{"formula": "Ta3MoN2", "sg": "P-3m1, No. 164", "case": "ordered P-3m1 structure with 12% unlike-atom pairs", "xc": "DFT (r2SCAN)", "ΔHf [eV atom⁻¹]": -0.70}
{"formula": "MoReS2Te2", "sg": "Imm2, No. 44", "xc": "DFT (r2SCAN)", "density of states within about 0.4 eV of the Fermi energy [states/eV per atom]": 0.408}
{"formula": "Co2NiSi2", "sg": "P3m1, No. 156", "case": "lattice parameters set to Pd2NiSi2 values", "xc": "OFR2", "net spin moment [μ_B/atom]": 0.25}
{"formula": "CaAg4P2", "sg": "R-3m, No. 166", "xc": "DFT (r2SCAN)", "ΔHf [eV atom⁻¹]": -0.31}